Relaxed structures from a DFT study of B on Se's site in Zn4SeS3 (P-43m)

They can include metastable forms and reference structures, such as a clean host or a free molecule. Learned potentials proposed many of the starting structures, and made any amorphous part.

A periodic cell (BS18Se5Zn24, charge -3), relaxed in r2SCAN with forces of up to 0.11 eV/Å left:
48
Lattice="-5.4591 -5.4591 5.4591 -5.4591 5.4591 5.4591 -5.4591 0 -10.9182" pbc="T T T"
Zn -6.892 1.425 -6.898
Zn -9.777 4.307 -6.594
S -8.197 -2.721 -5.459
Se -5.446 0.012 -5.488
S -8.187 2.725 -5.466
Zn -9.801 -4.276 -4.323
Zn -6.865 -1.408 -4.11
Zn -9.521 1.436 -4.066
S -10.916 -2.717 -2.732
S -5.467 -2.73 -2.736
S -13.657 -0.005 -2.714
S -8.182 -0.013 -2.733
S -2.722 0.008 -2.729
S -10.92 2.715 -2.728
Zn -9.519 4.045 -1.452
Zn -6.881 -4.087 -1.414
Zn -9.559 -1.402 -1.412
Zn -4.012 -1.414 -1.41
Zn -12.354 1.43 -1.428
Zn -6.856 1.395 -1.407
S -8.187 -2.712 -0.004
Se -10.938 0.008 0.013
Se -5.437 0.006 -0.019
S -8.187 2.72 -0.001
Zn -9.495 -4.083 1.408
Zn -12.365 -1.412 1.404
Zn -6.815 -1.403 1.409
Zn -9.519 1.394 1.404
Zn -4.022 1.431 1.423
Zn -6.855 4.047 1.448
S -10.909 -2.729 2.729
S -5.46 -2.718 2.727
S -13.654 0.007 2.722
S -8.191 -0.014 2.728
S -2.721 -0.005 2.71
S -5.452 2.716 2.724
Zn -4.034 -1.391 4.029
Zn -9.511 -1.408 4.106
Zn -6.855 1.437 4.063
Zn -6.59 -4.29 4.321
B -5.458 -5.456 5.457
S -8.177 -2.721 5.453
Se -10.928 0.013 5.484
Se -5.459 -0.002 5.455
S -8.19 2.724 5.459
Zn -6.604 4.315 6.593
Zn -6.884 -1.388 6.886
Zn -9.483 1.427 6.896

A periodic cell (BS18Se5Zn24, charge -1), relaxed in r2SCAN:
48
Lattice="-5.4591 -5.4591 5.4591 -5.4591 5.4591 5.4591 -5.4591 0 -10.9182" pbc="T T T"
Zn -6.937 1.474 -6.86
Se -5.537 -0.011 -5.483
S -8.265 2.846 -5.506
S -8.269 -2.86 -5.443
Zn -9.621 -4.567 -4.137
Zn -6.939 -1.463 -4.105
Zn -9.551 1.476 -4.098
S -10.89 -2.855 -2.801
S -2.812 -0.074 -2.817
S -8.231 -0.004 -2.778
S -10.966 2.843 -2.816
S -5.454 2.708 -2.731
Zn -9.554 -1.452 -1.467
Zn -12.307 1.476 -1.464
Zn -6.842 -4.072 -1.378
Zn -4.087 -1.43 -1.397
Zn -6.879 1.357 -1.423
Zn -9.553 4.023 -1.39
Zn -15.054 -0.891 -1.315
Se -10.925 -0.004 -0.051
S -8.201 -2.734 -0.012
Se -5.475 -0.004 0.031
S -8.196 2.695 -0.007
Zn -1.325 -0.887 1.317
Zn -9.557 -4.074 1.358
Zn -6.844 -1.451 1.449
Zn -12.311 -1.429 1.382
Zn -9.52 1.356 1.402
Zn -4.093 1.477 1.444
Zn -6.843 4.025 1.382
S -10.944 2.709 2.71
S -5.509 -2.855 2.78
S -13.589 -0.077 2.8
S -8.168 -0.003 2.757
S -2.841 0.029 2.805
S -5.431 2.842 2.8
Zn -6.793 -4.553 4.124
Zn -9.466 -1.457 4.087
Zn -4.112 -1.494 4.082
Zn -6.853 1.48 4.076
B -5.474 -5.451 5.441
S -8.136 -2.849 5.42
Se -5.472 0.001 5.447
Se -10.864 -0.007 5.466
S -8.128 2.852 5.49
Zn -6.829 -1.494 6.816
Zn -9.461 1.474 6.843
S -8.098 0.027 8.094

A periodic cell (BS18Se5Zn24, charge -1, atomic moments summing to 1.2 μB), relaxed in r2SCAN:
48
Lattice="-5.4591 -5.4591 5.4591 -5.4591 5.4591 5.4591 -5.4591 0 -10.9182" pbc="T T T"
Zn -6.87 1.405 -6.922
S -8.179 -2.756 -5.506
Se -5.467 -0.006 -5.486
S -8.167 2.736 -5.487
Zn -9.544 -4.335 -4.359
Zn -6.882 -1.416 -4.095
Zn -9.529 1.437 -4.087
Zn -12.312 -1.437 -4.05
S -10.946 2.825 -2.855
S -10.876 -2.836 -2.839
S -8.208 -0.013 -2.757
S -13.624 -0.005 -2.731
S -2.76 -0.027 -2.711
S -5.455 2.706 -2.722
Zn -9.55 -1.466 -1.466
Zn -12.281 1.466 -1.5
Zn -9.537 4.042 -1.454
Zn -6.883 -4.084 -1.423
Zn -4.102 -1.423 -1.402
Zn -6.879 1.372 -1.396
Zn -14.994 -1.099 -1.118
Se -10.918 -0.006 -0.062
S -8.199 -2.747 -0.01
Se -5.481 -0.006 0.043
S -8.2 2.73 -0.01
Zn -1.402 -1.101 1.105
Zn -9.517 -4.084 1.402
Zn -6.85 -1.465 1.449
Zn -12.296 -1.425 1.384
Zn -9.519 1.372 1.379
Zn -6.863 4.042 1.436
Zn -4.117 1.465 1.484
S -13.639 -0.028 2.69
S -8.191 -0.013 2.738
S -2.774 -0.007 2.713
S -10.943 2.707 2.703
S -5.521 -2.836 2.82
S -5.453 2.823 2.835
Zn -4.089 -1.437 4.034
Zn -9.519 -1.415 4.079
Zn -6.87 1.438 4.069
Zn -6.86 -4.334 4.345
Se -5.47 -0.007 5.45
B -5.472 5.448 5.446
S -8.221 -2.753 5.488
Se -10.933 -0.004 5.467
S -8.231 2.737 5.468
Zn -9.53 1.406 6.905

A periodic cell (BS18Se5Zn24, charge +1), relaxed in r2SCAN with forces of up to 0.16 eV/Å left:
48
Lattice="-5.4591 -5.4591 5.4591 -5.4591 5.4591 5.4591 -5.4591 0 -10.9182" pbc="T T T"
Zn -6.993 1.254 -6.933
Zn -9.602 -1.527 -6.765
S -8.007 -2.72 -5.548
Se -5.397 0.05 -5.543
S -8.118 2.722 -5.491
Se -10.943 -0.054 -5.374
B -11.143 -4.686 -4.634
Zn -9.11 -4.523 -4.644
Zn -6.745 -1.376 -4.112
Zn -9.539 1.455 -4.086
S -11.118 -3.384 -3.32
S -10.9 2.974 -2.97
S -8.108 0.057 -2.81
S -13.574 0.027 -2.721
S -2.743 -0.031 -2.638
Zn -12.143 1.564 -1.599
Zn -9.463 4.106 -1.506
Zn -14.795 -1.42 -1.445
Zn -6.804 1.432 -1.383
Zn -4.119 -1.414 -1.349
Zn -9.075 -1.121 -1.142
Se -10.868 0.021 -0.125
S -8.098 -2.777 0.039
S -8.171 2.769 -0.031
Se -5.535 -0.046 0.087
Zn -1.544 -0.965 1.129
Zn -9.479 -4.09 1.422
Zn -12.181 -1.439 1.357
Zn -9.472 1.406 1.369
Zn -6.878 4.101 1.419
Zn -4.23 1.434 1.505
Zn -6.809 -1.509 1.587
S -10.856 -2.745 2.717
S -13.494 -0.033 2.65
S -10.879 2.731 2.7
S -2.975 -0.07 2.775
S -8.165 0.022 2.762
S -5.517 2.846 2.889
S -5.554 -2.95 2.984
Zn -9.555 -1.344 4.046
Zn -12.256 1.389 4.005
Zn -6.89 1.408 4.178
Zn -6.989 -4.342 4.45
S -8.395 -2.757 5.477
Se -10.905 0.034 5.501
S -8.214 2.789 5.534
Zn -6.996 -1.477 6.771
Zn -9.548 1.44 6.949

A periodic cell (BS18Se5Zn24, charge +1, atomic moments summing to 1.2 μB), relaxed in r2SCAN with forces of up to 0.12 eV/Å left:
48
Lattice="-5.4591 -5.4591 5.4591 -5.4591 5.4591 5.4591 -5.4591 0 -10.9182" pbc="T T T"
Zn -6.95 1.23 -6.883
S -8.093 -2.743 -5.525
Se -5.402 0.014 -5.487
S -8.151 2.711 -5.488
Se -10.939 -0.049 -5.41
B -11.348 -4.625 -4.621
Zn -9.226 -4.333 -4.346
Zn -6.776 -1.418 -4.094
Zn -9.55 1.408 -4.078
S -11.237 -3.3 -3.3
S -8.122 0.033 -2.799
S -10.885 2.848 -2.847
S -13.623 0.028 -2.735
S -2.67 0.011 -2.631
Zn -12.211 1.481 -1.525
Zn -6.803 -4.046 -1.436
Zn -4.03 -1.395 -1.363
Zn -6.802 1.421 -1.386
Zn -9.481 4.064 -1.437
Zn -9.107 -1.11 -1.12
Se -10.891 0.015 -0.072
S -8.134 -2.778 0.031
Se -5.509 -0.061 0.031
S -8.157 2.751 -0.015
Zn -1.324 -1.077 1.302
Zn -12.233 -1.435 1.354
Zn -9.479 1.423 1.389
Zn -4.16 1.389 1.42
Zn -6.871 4.122 1.405
Zn -9.471 -4.095 1.463
Zn -6.823 -1.467 1.521
S -10.894 -2.739 2.7
S -13.542 -0.048 2.696
S -8.171 0.027 2.736
S -10.869 2.742 2.724
S -2.915 -0.071 2.768
S -5.518 2.766 2.784
S -5.514 -2.873 2.851
Zn -9.569 -1.34 4.007
Zn -4.145 -1.5 4.095
Zn -6.882 1.399 4.149
Zn -6.817 -4.192 4.387
S -8.388 -2.723 5.419
Se -10.903 0.044 5.469
S -8.119 2.821 5.525
Zn -7.01 -1.431 6.737
Zn -9.514 1.476 6.861
Zn -9.287 -1.603 9.288

A periodic cell (BS18Se5Zn24, charge +3), relaxed in r2SCAN:
48
Lattice="-5.4591 -5.4591 5.4591 -5.4591 5.4591 5.4591 -5.4591 0 -10.9182" pbc="T T T"
Zn -6.964 1.173 -6.775
S -8.077 -2.742 -5.486
Se -5.364 -0.008 -5.496
S -8.126 2.722 -5.494
Se -10.879 -0.01 -5.441
Zn -6.745 -1.385 -4.078
Zn -9.537 1.47 -4.059
Zn -9.082 -3.995 -3.93
S -11.215 -3.318 -3.322
S -10.934 2.955 -2.948
S -8.116 0.048 -2.816
S -2.733 -0.087 -2.738
S -13.596 0.076 -2.669
Zn -14.69 -1.633 -1.666
Zn -12.145 1.552 -1.521
Zn -9.5 4.024 -1.464
Zn -4.082 -1.455 -1.408
Zn -6.801 1.401 -1.396
Zn -9.038 -1.073 -1.09
Se -10.863 0.026 -0.101
S -8.162 2.72 -0.059
S -8.09 -2.802 0.005
Se -5.489 -0.086 0.019
Zn -1.477 -1.01 1.148
Zn -12.199 -1.42 1.313
Zn -6.874 4.048 1.33
Zn -9.456 -4.077 1.398
Zn -9.462 1.41 1.362
Zn -6.786 -1.534 1.498
Zn -4.298 1.26 1.568
S -10.868 -2.767 2.687
S -13.507 -0.09 2.731
S -8.096 0.011 2.703
S -10.883 2.686 2.701
S -2.885 -0.111 2.806
S -5.52 2.783 2.799
S -5.501 -2.952 2.891
Zn -9.689 -1.176 3.773
Zn -6.784 -4.489 4.137
Zn -4.146 -1.568 4.143
Zn -12.192 1.348 4.068
Zn -6.877 1.404 4.151
Se -10.807 -0.032 5.51
S -8.158 2.802 5.486
S -8.124 -2.957 5.705
B -6.785 -4.129 6.28
Zn -6.909 -1.236 6.832
Zn -9.464 1.455 6.883

A periodic cell (BS18Se5Zn24, charge -2, atomic moments summing to 0.6 μB), relaxed in r2SCAN:
48
Lattice="-5.4591 -5.4591 5.4591 -5.4591 5.4591 5.4591 -5.4591 0 -10.9182" pbc="T T T"
Zn -6.925 1.45 -6.872
S -8.237 -2.806 -5.45
Se -5.5 -0.008 -5.488
S -8.234 2.792 -5.491
Zn -9.683 -4.481 -4.201
Zn -6.914 -1.443 -4.114
Zn -9.544 1.463 -4.088
S -10.905 -2.803 -2.77
S -8.217 -0.013 -2.763
S -2.78 -0.042 -2.785
S -10.952 2.786 -2.778
S -5.455 2.712 -2.732
Zn -12.325 1.454 -1.452
Zn -6.862 -4.079 -1.392
Zn -9.565 -1.438 -1.45
Zn -4.061 -1.432 -1.407
Zn -6.874 1.364 -1.423
Zn -9.541 4.023 -1.418
S -8.199 -2.727 -0.009
Se -10.934 -0.008 -0.025
Se -5.466 -0.009 0.004
S -8.198 2.695 -0.009
Zn -1.268 -0.959 1.252
Zn -9.538 -4.08 1.374
Zn -12.338 -1.43 1.388
Zn -6.834 -1.438 1.434
Zn -9.524 1.364 1.402
Zn -4.076 1.452 1.432
Zn -6.856 4.024 1.405
S -8.183 -0.013 2.743
S -10.943 2.711 2.711
S -5.493 -2.805 2.751
S -13.619 -0.043 2.767
S -2.8 0.008 2.768
S -5.446 2.784 2.76
Zn -4.088 -1.466 4.063
Zn -9.488 -1.441 4.097
Zn -6.858 1.463 4.069
Zn -6.726 -4.474 4.19
B -5.47 -5.455 5.445
S -8.162 -2.803 5.431
Se -5.47 -0.003 5.449
Se -10.9 -0.006 5.471
S -8.163 2.794 5.472
Zn -6.852 -1.465 6.838
Zn -9.473 1.451 6.855
S -8.139 0.007 8.131
Zn -9.665 -0.962 9.655

A periodic cell (BS18Se5Zn24, charge +2, atomic moments summing to 0.6 μB), relaxed in r2SCAN:
48
Lattice="-5.4591 -5.4591 5.4591 -5.4591 5.4591 5.4591 -5.4591 0 -10.9182" pbc="T T T"
Zn -6.958 1.195 -6.854
Zn -9.643 -1.553 -6.729
S -8.099 -2.756 -5.468
Se -5.387 0 -5.504
S -8.124 2.712 -5.476
Se -10.94 -0.027 -5.381
Zn -6.757 -1.387 -4.081
Zn -9.569 1.474 -4.054
Zn -9.127 -3.985 -3.9
S -11.261 -3.361 -3.361
S -10.957 2.957 -2.929
S -8.124 0.053 -2.813
S -2.686 -0.038 -2.747
S -13.642 0.071 -2.652
Zn -14.723 -1.644 -1.627
Zn -12.166 1.544 -1.523
Zn -4.041 -1.413 -1.418
Zn -6.789 1.421 -1.42
Zn -9.511 4.011 -1.448
Zn -9.056 -1.083 -1.102
Se -10.868 0.026 -0.088
S -8.088 -2.81 -0.018
Se -5.472 -0.045 -0.003
S -8.162 2.705 -0.043
Zn -1.577 -0.886 1.131
Zn -12.193 -1.424 1.339
Zn -6.865 4.062 1.328
Zn -9.461 -4.086 1.391
Zn -6.798 -1.469 1.438
Zn -9.457 1.386 1.403
Zn -4.262 1.296 1.587
S -10.836 -2.752 2.699
S -13.514 -0.091 2.74
S -8.114 -0.026 2.738
S -10.87 2.706 2.711
S -5.471 -2.854 2.775
S -5.547 2.784 2.82
S -2.963 -0.118 2.881
Zn -6.604 -4.418 4.046
Zn -9.458 -1.432 3.977
Zn -12.16 1.325 4.06
Zn -6.88 1.389 4.154
Se -10.773 -0.076 5.474
S -8.151 2.814 5.48
S -8.197 -2.937 5.707
B -6.707 -4.195 6.107
Zn -9.469 1.459 6.837
Zn -6.96 -1.296 6.869

A periodic cell (BS18Se5Zn24, charge +4, atomic moments summing to 0.5 μB), relaxed in r2SCAN:
48
Lattice="-5.4591 -5.4591 5.4591 -5.4591 5.4591 5.4591 -5.4591 0 -10.9182" pbc="T T T"
B -6.953 1.15 -9.412
Zn -9.724 -1.706 -6.607
Zn -6.877 1.358 -6.557
S -8.102 -2.8 -5.488
Se -5.404 -0.07 -5.448
S -8.228 2.793 -5.423
Zn -12.248 -1.339 -4.12
Zn -6.774 -1.44 -4.039
Zn -9.532 1.41 -4.037
Zn -9.137 -3.97 -3.867
S -11.146 -3.211 -3.032
S -2.717 -0.085 -2.799
S -13.574 -0.001 -2.779
S -8.146 -0.003 -2.811
S -10.903 2.817 -2.809
Zn -12.206 1.404 -1.494
Zn -4.041 -1.435 -1.43
Zn -6.838 1.411 -1.449
Zn -9.486 4.035 -1.419
Zn -9.113 -1.111 -1.103
Se -5.483 -0.06 -0.085
S -8.156 2.707 -0.063
S -8.12 -2.805 -0.003
Se -10.888 -0.003 -0.049
Zn -6.85 4.052 1.279
Zn -9.489 -4.098 1.362
Zn -12.245 -1.407 1.36
Zn -6.803 -1.44 1.367
Zn -1.386 -1.326 1.387
Zn -9.467 1.421 1.352
Zn -4.358 1.353 1.396
S -10.878 -2.774 2.666
S -5.379 -2.801 2.679
S -8.092 0.009 2.667
S -2.682 0.186 2.678
S -10.863 2.68 2.717
S -5.505 2.794 2.734
S -13.539 -0.074 2.762
Zn -7.001 -3.982 3.709
Zn -9.762 -1.104 3.675
Zn -12.211 1.374 4.068
Zn -6.862 1.413 4.054
Se -5.413 0.017 5.412
S -8.093 2.812 5.438
Se -10.806 -0.026 5.468
S -7.869 -3.214 5.699
Zn -9.381 1.405 6.763
Zn -9.246 -1.628 9.222

A periodic cell (BS18Se5Zn24, charge +5), relaxed in r2SCAN:
48
Lattice="-5.4591 -5.4591 5.4591 -5.4591 5.4591 5.4591 -5.4591 0 -10.9182" pbc="T T T"
Zn -7 1.311 -6.788
Se -5.54 -0.013 -5.45
S -8.32 2.702 -5.461
S -8.055 -3.038 -5.253
Zn -9.564 1.309 -4.095
Zn -4.095 1.307 -4.012
Zn -6.798 -1.293 -3.861
Zn -9.644 -3.719 -3.683
S -10.929 2.741 -2.811
S -8.304 -0.002 -2.677
S -2.742 -0.034 -2.697
S -5.477 2.626 -2.676
S -5.43 -2.661 -2.635
S -11.191 -2.621 -2.603
Zn -12.258 1.226 -1.749
Zn -9.481 -1.53 -1.471
Zn -6.911 1.349 -1.354
Zn -6.804 -3.909 -1.278
Zn -4.062 -1.32 -1.31
Zn -9.866 3.7 -1.052
S -8.316 -2.753 0.034
Se -5.54 -0.032 0.03
S -8.215 2.678 0.044
Se -11.111 0.127 0.16
B -12.729 0.974 0.996
Zn -12.247 -1.774 1.332
Zn -4.199 1.415 1.338
Zn -6.958 -1.399 1.371
Zn -6.913 4.073 1.407
Zn -1.737 -1.664 1.608
Zn -9.437 1.484 1.597
S -13.519 0.185 2.449
S -5.517 -2.793 2.668
S -2.77 0.037 2.653
S -5.569 2.699 2.732
S -8.226 -0.048 2.767
Zn -4.431 -1.115 3.676
Zn -7.157 -3.819 3.824
Zn -3.936 3.798 3.787
Zn -9.596 -1.389 4.054
Zn -6.904 1.347 4.082
Se -11.034 -0.051 5.414
S -8.234 2.695 5.434
S -8.28 -2.76 5.45
Se -5.496 -0.063 5.467
Zn -9.644 1.365 6.721
Zn -7.005 -1.385 6.75
S -8.34 -0.013 8.118

A periodic cell (BS18Se5Zn24, charge +4, atomic moments summing to 0.5 μB), relaxed in r2SCAN with forces of up to 0.16 eV/Å left:
48
Lattice="-5.4591 -5.4591 5.4591 -5.4591 5.4591 5.4591 -5.4591 0 -10.9182" pbc="T T T"
Zn -9.8 -1.764 -6.575
Zn -6.847 1.341 -6.64
S -8.123 -2.79 -5.489
S -8.212 2.742 -5.455
Se -5.422 -0.073 -5.447
Zn -9.509 1.376 -4.06
Zn -6.8 -1.441 -4.033
Zn -9.195 -3.961 -3.885
S -11.158 -3.094 -3.067
S -2.748 -0.089 -2.758
S -8.164 -0.019 -2.797
S -10.889 2.747 -2.792
S -5.457 2.66 -2.781
Zn -12.238 1.381 -1.465
Zn -4.097 -1.443 -1.436
Zn -6.865 1.396 -1.427
Zn -9.503 4.038 -1.417
Zn -9.161 -1.14 -1.118
Se -5.515 -0.08 -0.059
S -8.192 2.699 -0.053
S -8.157 -2.822 -0.006
Se -10.918 -0.031 -0.043
Zn -9.512 1.409 1.345
Zn -6.9 4.032 1.315
Zn -9.51 -4.106 1.382
Zn -6.848 -1.472 1.384
Zn -12.272 -1.44 1.359
B -1.481 1.333 1.383
Zn -4.368 1.364 1.37
S -2.565 0.208 2.501
S -5.454 -2.841 2.715
S -13.591 -0.08 2.724
S -8.155 -0.022 2.66
S -10.905 2.664 2.712
S -5.538 2.76 2.744
Zn -9.801 -1.14 3.703
Zn -7.05 -4.015 3.832
Zn -3.819 3.795 3.774
Zn -12.265 1.358 4.048
Zn -6.918 1.373 4.029
Se -5.413 0.034 5.376
S -8.182 2.733 5.42
Se -10.888 -0.05 5.464
S -7.976 -3.018 5.682
Zn -6.817 -1.218 6.813
Zn -9.484 1.366 6.783
Zn -6.973 3.893 6.936
S -8.184 0.016 8.178

A periodic cell (BS18Se5Zn24, charge +4, atomic moments summing to 0.5 μB), relaxed in r2SCAN:
48
Lattice="-5.4591 -5.4591 5.4591 -5.4591 5.4591 5.4591 -5.4591 0 -10.9182" pbc="T T T"
Zn -6.998 -1.557 -9.162
S -8.173 0.034 -8.078
Zn -9.554 -1.4 -6.779
Zn -6.777 1.419 -6.77
S -8.189 -2.733 -5.471
Se -5.43 -0.024 -5.416
Se -10.904 0.051 -5.444
S -8.129 2.739 -5.375
Zn -12.219 -1.406 -4.072
Zn -6.882 -1.374 -4.046
Zn -9.482 1.38 -4.038
Zn -9.25 -3.804 -3.791
S -10.907 -2.727 -2.699
S -2.707 -0.174 -2.703
S -13.527 0.027 -2.703
S -8.176 0.003 -2.721
S -10.853 2.73 -2.708
Zn -14.605 -1.562 -1.52
Zn -6.865 -4.05 -1.405
Zn -9.485 -1.354 -1.376
Zn -4.412 -1.344 -1.42
Zn -6.88 1.418 -1.433
Zn -9.506 4.091 -1.373
Zn -12.221 1.428 -1.312
S -8.131 -2.705 0.006
Se -10.877 -0.003 0.03
S -8.217 2.697 -0.034
Se -5.552 0.058 0.101
Zn -3.716 1.072 1.115
Zn -6.869 4.111 1.069
Zn -9.735 -3.773 1.181
Zn -12.262 -1.338 1.45
Zn -9.498 1.396 1.423
Zn -6.877 -1.43 1.488
S -13.649 -0.007 2.749
S -10.967 2.698 2.689
S -5.462 -2.779 2.825
S -10.895 -2.697 2.792
S -8.151 0.037 2.763
S -5.707 3.247 3.036
B -6.992 4.337 3.942
Zn -9.419 -1.426 4.043
Zn -6.868 -4.136 4.063
Zn -6.851 1.363 4.091
S -7.912 3.243 5.211
Se -10.808 0.049 5.377
S -8.088 -2.767 5.468
Zn -9.788 1.067 7.208

A periodic cell (BS18Se5Zn24, charge +3), relaxed in r2SCAN:
48
Lattice="-5.4591 -5.4591 5.4591 -5.4591 5.4591 5.4591 -5.4591 0 -10.9182" pbc="T T T"
Zn -6.791 1.265 -7.027
S -8.162 -2.675 -5.56
S -8.101 2.581 -5.601
Se -5.429 -0.007 -5.498
Zn -9.339 1.217 -4.184
Zn -6.817 -1.389 -4.091
Zn -9.374 -3.768 -4.02
B -10.455 4.11 -3.646
S -10.929 -2.708 -2.792
S -8.125 -0.062 -2.734
S -2.726 0.033 -2.736
S -10.571 2.56 -2.615
Zn -14.683 -1.662 -1.682
Zn -9.546 -1.358 -1.423
Zn -4.06 -1.363 -1.43
Zn -12.36 1.363 -1.412
Zn -6.831 1.389 -1.435
Zn -6.558 -3.662 -1.094
Zn -9.405 3.952 -1.089
S -8.244 -2.679 0.016
Se -10.935 0.038 -0.001
Se -5.46 -0.01 -0.034
S -8.03 2.674 0.117
Zn -1.421 -1.179 1.119
Zn -12.261 -1.542 1.214
Zn -9.554 -4.051 1.395
Zn -6.858 -1.342 1.396
Zn -9.463 1.361 1.421
Zn -4.124 1.408 1.361
Zn -6.809 4.138 1.442
S -14.337 -0.434 2.166
S -2.759 -0.002 2.612
S -10.945 -2.7 2.706
S -5.436 -2.727 2.699
S -10.882 2.744 2.669
S -5.465 2.764 2.738
S -8.166 0.001 2.752
Zn -7.118 -3.753 3.792
Zn -9.538 -1.364 4.02
Zn -4.079 -1.341 3.984
Zn -6.872 1.436 4.057
Se -10.92 0.02 5.43
Se -5.451 0.029 5.405
S -8.178 2.789 5.417
S -8.216 -2.704 5.461
Zn -6.83 -1.356 6.774
Zn -9.503 1.434 6.804
S -8.182 0.029 8.139

A periodic cell (BS18Se5Zn24, atomic moments summing to 0.6 μB), relaxed in r2SCAN:
48
Lattice="-5.4591 -5.4591 5.4591 -5.4591 5.4591 5.4591 -5.4591 0 -10.9182" pbc="T T T"
Zn -6.885 1.382 -6.875
S -8.166 -2.737 -5.534
Se -5.438 0.007 -5.482
S -8.168 2.756 -5.511
Zn -6.848 -1.388 -4.091
Zn -9.511 1.461 -4.099
Zn -9.275 -3.911 -3.928
S -10.911 -2.78 -2.79
S -13.599 -0.005 -2.766
S -8.196 0.001 -2.77
S -10.942 2.826 -2.848
S -2.741 -0.031 -2.72
S -5.452 2.716 -2.73
Zn -12.257 1.432 -1.519
Zn -6.836 -4.075 -1.393
Zn -9.506 -1.411 -1.429
Zn -4.093 -1.418 -1.402
Zn -6.863 1.373 -1.404
Zn -9.547 4.022 -1.428
Zn -14.994 -1.125 -1.242
Se -10.904 0.016 -0.054
S -8.183 -2.743 -0.016
Se -5.467 -0.005 0.033
S -8.19 2.728 -0.022
Zn -1.411 -1.116 1.183
Zn -12.269 -1.438 1.342
Zn -9.5 -4.061 1.41
Zn -6.846 -1.446 1.437
Zn -9.5 1.386 1.388
Zn -6.858 4.037 1.408
Zn -4.1 1.456 1.455
S -13.617 -0.05 2.705
S -8.183 -0.011 2.733
S -2.767 0 2.726
S -10.932 2.714 2.701
S -5.505 -2.823 2.802
S -5.455 2.8 2.794
Zn -4.113 -1.411 4.022
Zn -9.507 -1.413 4.064
Zn -6.873 1.439 4.053
Zn -6.858 -4.268 4.255
B -5.63 5.182 5.199
Se -5.453 0.02 5.437
S -8.195 -2.754 5.471
Se -10.904 -0.01 5.472
S -8.207 2.751 5.461
Zn -6.85 -1.4 6.806
Zn -9.509 1.417 6.89

A periodic cell (BS18Se5Zn24, charge +3), relaxed in r2SCAN:
48
Lattice="-5.4591 -5.4591 5.4591 -5.4591 5.4591 5.4591 -5.4591 0 -10.9182" pbc="T T T"
Zn -9.479 -1.484 -6.856
Zn -6.945 1.354 -6.558
S -8.121 -2.788 -5.51
Se -5.428 -0.066 -5.456
S -8.25 2.814 -5.382
Zn -12.028 4.331 -4.344
Zn -12.241 -1.441 -4.127
Zn -6.784 -1.462 -4.05
Zn -9.585 1.385 -4.048
Zn -9.193 -3.97 -3.918
S -11.192 -3.308 -3.043
S -2.733 -0.059 -2.782
S -13.55 -0.037 -2.79
S -8.151 -0.004 -2.813
S -10.938 2.824 -2.848
Zn -12.22 1.422 -1.51
Zn -9.525 4.035 -1.467
Zn -4.014 -1.438 -1.378
Zn -6.843 1.408 -1.444
Zn -9.112 -1.113 -1.102
Se -10.891 0.003 -0.054
Se -5.491 -0.048 -0.051
S -8.174 2.725 -0.075
S -8.119 -2.799 0.013
Zn -6.883 4.069 1.294
Zn -9.508 -4.103 1.358
Zn -6.783 -1.462 1.406
Zn -12.259 -1.382 1.374
B -1.404 0.906 1.404
Zn -9.471 1.427 1.356
Zn -4.372 1.356 1.479
S -10.886 -2.763 2.667
S -5.367 -2.807 2.719
S -8.097 0.013 2.682
S -10.856 2.692 2.737
S -13.555 -0.039 2.754
S -2.812 0.22 2.805
S -5.56 2.82 2.771
Zn -9.768 -1.099 3.694
Zn -6.976 -3.993 3.771
Zn -12.216 1.376 4.073
Zn -6.867 1.396 4.13
Se -5.414 -0.064 5.412
Se -10.808 -0.014 5.491
S -8.068 2.826 5.491
S -7.88 -3.302 5.747
Zn -9.363 1.424 6.803
Zn -9.251 -1.634 9.228

A periodic cell (BS18Se5Zn24, atomic moments summing to 0.6 μB), relaxed in r2SCAN with forces of up to 0.20 eV/Å left:
48
Lattice="-5.4591 -5.4591 5.4591 -5.4591 5.4591 5.4591 -5.4591 0 -10.9182" pbc="T T T"
Zn -6.97 1.274 -7.025
S -8.023 -2.731 -5.561
Se -5.42 0.057 -5.571
S -8.171 2.776 -5.582
Se -10.948 -0.058 -5.372
B -11.128 -4.979 -4.959
Zn -9.078 -4.461 -4.479
Zn -6.753 -1.389 -4.138
Zn -9.491 1.471 -4.148
S -11.089 -3.583 -3.583
S -10.883 2.862 -2.9
S -8.095 0.055 -2.824
S -13.628 -0.052 -2.66
S -2.763 -0.014 -2.676
Zn -12.199 1.461 -1.611
Zn -9.479 4.068 -1.479
Zn -6.799 1.439 -1.39
Zn -4.087 -1.386 -1.324
Zn -9.067 -1.076 -1.128
Zn -15.15 -0.81 -0.838
Se -10.871 0.012 -0.078
S -8.106 -2.764 0.02
S -8.162 2.759 -0.009
Se -5.51 0.013 0.093
Zn -1.449 -1.118 1.17
Zn -12.23 -1.511 1.312
Zn -9.493 -4.091 1.402
Zn -9.473 1.415 1.397
Zn -6.801 -1.466 1.537
Zn -6.854 4.058 1.481
Zn -4.214 1.525 1.578
S -10.859 -2.74 2.704
S -13.463 -0.076 2.701
S -2.946 -0.083 2.733
S -10.881 2.754 2.718
S -8.161 0.026 2.756
S -5.535 -2.888 2.885
S -5.471 2.937 2.986
Zn -12.229 1.387 4.037
Zn -4.145 -1.5 4.122
Zn -9.553 -1.338 4.05
Zn -6.848 1.441 4.137
Zn -6.921 -4.292 4.354
S -8.397 -2.762 5.447
Se -10.916 0.009 5.516
S -8.224 2.736 5.523
Zn -6.995 -1.519 6.768
Zn -9.503 1.381 6.962
